{"compound": "bare InP (110) substrate", "system": "surface P atom (bonded to In, and to 3 O of the adsorbate; 1.9 Å below the adsorbate-free surface's top heavy atom) beside reacted O3 (split into 3 × O (on In and P)), coverage 0.68 per nm²", "method": "r2SCAN ΔSCF on r2SCAN+rVV10 geometries", "remark": "its lab check passed, but had no case like this; other products may be lower", "P 2p3/2 core ionization energy (relative to the vacuum level of the surface with no adsorbate, calibrated using one experimental peak) [eV]": 136.80, "P 2p3/2 binding energy shift relative to the substrate peak [eV]": 3.47, "P 2p3/2 core-level shift excluding final-state screening, relative to the same line of the substrate [eV]": 2.15, "P 2p3/2 final-state shift vs. the substrate line [eV]": 1.32}
{"compound": "bare (001) surface of C54-TiSi2", "system": "P atom (bonded to 3 H, and to Ti of the surface) of intact adsorbed PH3, coverage 0.64 per nm²", "method": "PBEsol ΔSCF on r2SCAN+rVV10 geometries", "remark": "its lab check passed, but had no case like this; the thin slab distorts; the surface is metastable, as it has a lower form; at best metastable, as a reacted form is lower", "P 2p3/2 XPS peak position on a Fermi-referenced binding-energy scale calibrated with one measured line [eV]": 131.03}